{"formula": "tetragonal Ni₂Cu₃Al₃", "sg": "P4mm", "case": "under an applied pressure of 15 GPa", "xc": "DFT-PBE", "N(E) within ~0.2 eV of E_F [states/eV per atom]": 0.367}
{"formula": "trigonal ReSSe", "sg": "P3̄m1", "xc": "optB88-vdW", "N(E) within ~0.2 eV of E_F [states/eV per atom]": 0.830, "Hill shear modulus [GPa]": 18.28, "Young's modulus (Voigt–Reuss–Hill average) [GPa]": 48.14, "c11 [GPa]": 81.32, "c12 [GPa]": 33.31, "c13 [GPa]": 27.38}
{"formula": "face-centered cubic Cu", "case": "+1.6% equibiaxial strain in (001)", "xc": "DFT (LDA)", "N(E) within ~0.2 eV of E_F [states/eV per atom]": 0.286, "average band velocity magnitude at E_F [10⁵ m/s]": 11.28, "E_strain [meV per atom]": 2.347, "average in-plane stress (tensile positive) [GPa]": 1.749}
{"formula": "monoclinic CoPtNi₂", "sg": "P2/m", "xc": "DFT-PBE", "N(E) within ~0.2 eV of E_F [states/eV per atom]": 1.346, "average band velocity magnitude at E_F [10⁵ m/s]": 2.498, "spin polarization around the Fermi energy [%]": -72.03, "maximum atom-resolved spin moment [μB]": 1.780, "Drude plasma energy ħω_p averaged over directions [eV]": 5.754, "directionally averaged resistivity–mean free path product [10⁻¹⁶ Ω m²]": 6.326}